Simulation summary

[optB88-vdW//rev-vdW-DF2] the reaction HCOOH* → HCO* + OH* on Ru(10-15) precovered with 1.2 chd per nm², 1.69 nm² cell, chd: 1,3-cyclohexadiene (remark: the same calculation in rev-vdW-DF2 missed its lab check on clean surfaces' barriers; the clean surface's cell may differ in width): ETS(covered) − ETS(clean), both relative to the gas phase = 0.15 eV
[r2SCAN+rVV10//rev-vdW-DF2] H-elimination step Mo((CH3)3CN)2(N(CH3)2)2* → Mo((CH3)3CN)2(CH3NCH2)(N(CH3)2)* + H* on an Mo(110) surface carrying 14.3 Zn atoms nm⁻², A = 1.75 nm² (remark: the same calculation in rev-vdW-DF2 missed its lab check on clean surfaces' barriers; it binds differently on the clean surface): ETS(covered) − ETS(clean), both relative to the gas phase = 4.77 eV